Computed values

Q: What does PBE give for lithium niobate-type TiFeO3 (biaxially strained by +1% in the (0001) plane)?
A: The strain perpendicular to the (0001) plane is -0.927 %.

Task: estimate the r2SCAN result for Ba3VRhO6 (barium vanadium rhodium oxide) (C2/c).
Answer: total magnetic moment per atom 0.18 Bohr magnetons per atom

Task: estimate the LDA result for MoSeS (P-3m1) (biaxially strained by +1.6% in the (0001) plane) (remark: doubtful: the gap is so narrow that the bands may be inverted).
Answer: conduction-band effective mass 0.57 m_0

Q: What does PBE give for Ge3Si3N8 (R3)?
A: The bulk modulus is 218 GPa.

Q: What does PET-OMAD-S (machine-learned potential) give for GeSi5 (Cm) (biaxially strained by -1.2% in the (001) plane)?
A: The elastic strain energy is 3.426 meV per atom and the half-trace of the in-plane stress tensor (compression negative) is -2.157 GPa.

Q: What does PET-MAD-S 1.6+D3(BJ) (machine-learned potential) give for SnGeO4 (Cmmm) (+0.8% uniaxial strain parallel to [100])?
A: The lowest Γ-point phonon frequency excluding acoustic modes (imaginary reported as negative) is 133.9 cm^-1.

Task: estimate the PBE+U result for Gd2Re3Os (P63/mmc).
Answer: computed Eg sampled on the k-grid (possibly larger than the full-zone gap, set to 0 when less than 0.1 eV) 0.00 eV

Task: estimate the AM05 result for CaF2-type CoSi2 (remark: without LO-TO splitting).
Answer: highest optical phonon frequency at Γ 350 cm^-1

Task: estimate the PBEsol result for KLaSn2O6 (potassium lanthanum tin oxide) (Amm2) (biaxially strained by +1% in the (010) plane).
Answer: conduction-band effective mass 0.16 m_0

Q: What does PBEsol give for Zr4In2BO (P-3m1)?
A: The ΔEf is -0.97 eV per atom.

Q: What does PBEsol give for rock-salt RbBr (Fm-3m) (biaxially strained by +1% in the (001) plane)?
A: The conduction-band effective mass is 0.37 m_0.

Q: What does CHGNet 0.3.0 (machine-learned potential) give for Na2Be2O3 (P21/c) (+3.38% shear strain between [001] and [010])?
A: The lowest Γ-point phonon frequency excluding acoustic modes (imaginary reported as negative) is 102.3 cm^-1.